We ran DFT (r2SCAN) on GeHf5Sn2Zr (Amm2) (+1.2% uniaxial strain along [010]) and found that its longest Zr bond length in the first coordination shell is 3.312 angstrom and its strain averaged over the two transverse directions is -0.366 %. When ZrMnPt2 (Pmmm) (+0.5% biaxial strain in the (001) plane) is calculated with DFT (PBEsol) (remark: not the ground state), the longest Zr bond length in the first coordination shell is 2.820 angstrom and the lattice strain perpendicular to the (001) planes is -0.460 %. When Al2BaO6Zr (P2_1/c) (+1.2% biaxial strain in the (001) plane) is calculated with DFT (r2SCAN), the longest Zr bond length in the first coordination shell is 2.306 angstrom and the lattice strain perpendicular to the (001) planes is -1.200 %. We ran DFT (r2SCAN) on Ge2NbTaZr2 (Immm) (-1.2% biaxial strain in the (001) plane) and found that its longest Zr bond length in the first coordination shell is 2.820 angstrom and its lattice strain perpendicular to the (001) planes is 0.630 %. When ZrNb2Pt (Ama2) is calculated with DFT (r2SCAN), the longest Zr bond length in the first coordination shell is 3.250 angstrom. We ran DFT (PBEsol) on N3VZr2 (Immm) (-0.5% uniaxial strain along [100]) and found that its longest Zr bond length in the first coordination shell is 2.270 angstrom and its strain averaged over the two transverse directions is 0.136 %. When Co2LiZr2 (Immm) (-3% uniaxial strain along [010]) is calculated with DFT (r2SCAN), the longest Zr bond length in the first coordination shell is 3.108 angstrom and the strain averaged over the two transverse directions is 1.086 %. When CrWZr10 (P-1) (-0.8% biaxial strain in the (001) plane) is calculated with DFT (r2SCAN) (remark: doubtful: the result may have an error that comes from the set-up or the analysis), the longest Zr bond length in the first coordination shell is 3.735 angstrom. When Hf2N4TiZr (C2/m) (+1% uniaxial strain along [100]) is calculated with DFT (r2SCAN), the longest Zr bond length in the first coordination shell is 2.282 angstrom and the strain averaged over the two transverse directions is -0.256 %. When C5Mo2Ta2Zr (C2/m) (+3% biaxial strain in the (100) plane) is calculated with DFT (r2SCAN), the longest Zr bond length in the first coordination shell is 2.346 angstrom and the lattice strain perpendicular to the (100) planes is -1.649 %. When TeZr2 (Cmcm) (+3% biaxial strain in the (010) plane) is calculated with DFT (r2SCAN), the longest Zr bond length in the first coordination shell is 3.264 angstrom and the lattice strain perpendicular to the (010) planes is -2.192 %. We ran DFT (r2SCAN) on HfTiZr2O2 (P1) (at 3 GPa) and found that its longest Zr bond length in the first coordination shell is 2.362 angstrom and its relative change in volume ΔV/V_0 is -1.627 %. We ran DFT (r2SCAN) on HfInZr6 (Amm2) (-1.6% uniaxial strain along [001]) and found that its longest Zr bond length in the first coordination shell is 3.258 angstrom and its strain averaged over the two transverse directions is 0.517 %. We ran DFT (r2SCAN) on MoTi2Zn2Zr (Cmmm) (-3% uniaxial strain along [001]) and found that its longest Zr bond length in the first coordination shell is 3.198 angstrom and its strain averaged over the two transverse directions is 1.284 %. We ran r2SCAN+D3(BJ) on HfTe8Ti2Zr (P2/m) (-2.25% uniaxial strain along [100]) and found that its longest Zr bond length in the first coordination shell is 2.877 angstrom and its strain averaged over the two transverse directions is 0.500 %. We ran DFT (r2SCAN) on Hf2Si4TiZr (Pm) (-3% uniaxial strain along [100]) and found that its longest Zr bond length in the first coordination shell is 2.870 angstrom and its strain averaged over the two transverse directions is 0.751 %.